Calculated properties

compound, space group, functional, remark, electron effective mass [electron masses]
K2Li2ThS4, C2/m, DFT (PBEsol), doubtful, 0.90
Rb4HIBr2, P2/m, r2SCAN+rVV10, -, 0.91
RhClI2, C2/m, r2SCAN+D3(BJ), -, 1.08
Sn3SiO8, Immm, mTASK, -, 0.27
Na6AsPS8, Pm, DFT (PBEsol), doubtful, 1.86
ordered Al0.8In0.2P0.8Sb0.2, I-4, r2SCAN meta-GGA, doubtful, 0.34
HfSn2GeO8, Cmm2, DFT-LDA, -, 0.27
Cs2SrRuO6, Fm-3m, MN15-L, -, 0.82